The reaction Al* + 3 F* → Al vacancy + AlF3(g) at a top Al atom (originally bonded to 5 F) on amorphous AlF3 (surface unit cell of 1.39 nm²) was studied in ωB97M-V//r2SCAN+rVV10 (remark: not checked against measurements; one site of one small amorphous model), where its energy to desorb the etch product equals 4.20 eV.
Within rev-vdW-DF2//r2SCAN+rVV10, the reaction Al(acnac)2* + F* → Al vacancy + AlF(acnac)2(g) (acnac = 4-iminopent-2-en-2-olate) at a top Al atom (originally bonded to 3 O and 3 F) on fluorinated α-Al2O3(0001) with 15.3×10¹⁴ F/cm² (surface unit cell of 1.37 nm²) (remark: not checked against measurements; a state may be metastable; crowded by its periodic images) is found to have an energy to desorb the etch product of 1.99 eV.
The reaction Hf(py)2* + 4 Cl* → Hf vacancy + HfCl4(py)2(g) (py = pyridine) at a top Hf atom (originally bonded to 4 O and 3 Cl) on chlorinated monoclinic HfO2(-111) surface at a Cl coverage of 9.2 nm⁻² (surface unit cell of 1.31 nm²) was studied in RPBE//r2SCAN+rVV10 (remark: not checked against measurements; a state may be metastable; crowded by its periodic images; includes the strain of a crowded layer; may include a rearrangement of the surface), where its energy to desorb the etch product equals -0.73 eV.